Simulation summary

Mo2IrNi (P4/mmm) was studied in BLYP, where its density of states within about 0.2 eV of the Fermi level equals 0.818 states/eV per atom and its mean Fermi velocity equals 3.838 10⁵ m/s. Re<sub>3</sub>Si<sub>4</sub> (I4/mmm) was studied in LDA, where its density of states within about 0.2 eV of the Fermi level equals 0.383 states/eV per atom. Within PBEsol, Cd2Cu (I4/mmm) is found to have a density of states within about 0.2 eV of the Fermi level of 0.229 states/eV per atom, a mean Fermi velocity of 13.98 10⁵ m/s, a Drude plasma energy (mean over directions) of 8.763 eV, a Drude plasma energy (in the basal plane) of 8.662 eV, a Drude plasma energy (along c) of 8.960 eV and a resistivity times mean free path, ρλ (mean over directions) of 9.683 10⁻¹⁶ Ω m². Within HSE03, TaSiP (P4/nmm) is found to have a density of states within about 0.2 eV of the Fermi level of 0.185 states/eV per atom, a shear modulus (Hill average) of 130.7 GPa, a Young's modulus (Hill average) of 319.4 GPa, an elastic constant C11 of 345.5 GPa, an elastic constant C12 of 109.1 GPa and an elastic constant C13 of 90.76 GPa. GeSi6C (R3m) (at 15 GPa) was studied in SCAN, where its density of states within about 0.2 eV of the Fermi level equals 0.045 states/eV per atom. Ni<sub>2</sub>ReTi<sub>3</sub> (P4/mmm) (ε = +3% along [100], all other strain components zero) was studied in r2SCAN+rVV10, where its density of states within about 0.2 eV of the Fermi level equals 1.048 states/eV per atom, its energy relative to the unstrained cell equals 11.00 meV/atom and its uniaxial stress, positive in tension equals 8.276 GPa. Mo<sub>3</sub>S<sub>5</sub>Se (Cm) was studied in LDA, where its density of states within about 0.2 eV of the Fermi level equals 0.466 states/eV per atom. TiSc<sub>4</sub>C<sub>4</sub> (I4/m) was studied in HSE06, where its density of states within about 0.2 eV of the Fermi level equals 0.473 states/eV per atom. Within HSE06, ZnPt<sub>3</sub>V<sub>2</sub> (P4/mmm) is found to have a density of states within about 0.2 eV of the Fermi level of 0.373 states/eV per atom, a shear modulus (Hill average) of 124.2 GPa, a Young's modulus (Hill average) of 317.4 GPa, an elastic constant C11 of 503.5 GPa, an elastic constant C12 of 80.67 GPa and an elastic constant C13 of 153.7 GPa. AlLa<sub>2</sub>Si<sub>2</sub> (Immm) was studied in r²SCAN, where its density of states within about 0.2 eV of the Fermi level equals 0.653 states/eV per atom, its Drude plasma energy (mean over directions) equals 3.562 eV and its resistivity times mean free path, ρλ (mean over directions) equals 17.72 10⁻¹⁶ Ω m². Within PBEsol, Mo2VRh (P4/mmm) (on the lattice of Ta2VRh) is found to have a density of states within about 0.2 eV of the Fermi level of 1.147 states/eV per atom, a mean Fermi velocity of 2.852 10⁵ m/s, a Drude plasma energy (mean over directions) of 4.841 eV, a Drude plasma energy (in the basal plane) of 4.910 eV, a Drude plasma energy (along c) of 4.702 eV and a resistivity times mean free path, ρλ (mean over directions) of 8.273 10⁻¹⁶ Ω m². Within MS-PBEl, SnAuSb (Pmn2<sub>1</sub>) (constrained to the NiSnSb lattice) is found to have a density of states within about 0.2 eV of the Fermi level of 0.418 states/eV per atom. Within MGGAC, Sn<sub>3</sub>TeS<sub>2</sub>Se<sub>3</sub> (P3m1) is found to have a density of states within about 0.2 eV of the Fermi level of 0.093 states/eV per atom. AlCuScLi (F-43m) (constrained to the LiScAuAl lattice) was studied in mBEEF, where its density of states within about 0.2 eV of the Fermi level equals 0.182 states/eV per atom and its mean Fermi velocity equals 3.363 10⁵ m/s. Within WC, Ti2Ni (I4/mmm) (+1.2% biaxial strain in the (001) plane) is found to have a density of states within about 0.2 eV of the Fermi level of 0.759 states/eV per atom and a mean Fermi velocity of 3.432 10⁵ m/s. Mo<sub>8</sub>Ta (I4/mmm) was studied in r²SCAN, where its density of states within about 0.2 eV of the Fermi level equals 0.484 states/eV per atom.